{"compound": "SiO₂ (amorphous, 4.1 surface OH per nm²)", "system": "Ru atom (bonded to 2 O of the surface) of the adsorbed product of the step O-H* + O-Ru(C5H5)* → (O)2Ru* + CpH (earlier: RuCp2 binds at O-H and loses Cp as CpH), adsorbed at an areal density of 0.69/nm²", "method": "HSE06 ΔSCF on r²SCAN+rVV10 geometries", "remark": "its lab check passed, but had no case like this; one small patch, and a learned potential made the glass; the surface is metastable, as it has a lower form; its calibration, in a metal, may not carry over; the product may have lower forms; less sure, as electrons probably drifted into a level that the hole pulls down; about the mean of a spin-split line; functionals disagree widely; less sure for a transition metal in a compound", "binding energy Eb of the ruthenium 3d5/2 level with respect to the vacuum level of the surface without adsorbates (calibrated to one measured line) [eV]": 289.69}
{"compound": "p(2×2) asymmetric-dimer reconstruction of clean Ge(100)", "system": "Ru atom (bonded to 9 C, and to Ge of the surface) of intact adsorbed RuCp2, adsorbed at an areal density of 0.78/nm²", "method": "r²SCAN ΔSCF on r²SCAN+rVV10 geometries", "remark": "its lab check passed, but had no case like this; partly dissociated, with a bond stretched by over 18%; its calibration, in a metal, may not carry over; less sure for a transition metal in a compound", "binding energy Eb of the ruthenium 3d5/2 level with respect to the vacuum level of the surface without adsorbates (calibrated to one measured line) [eV]": 285.42}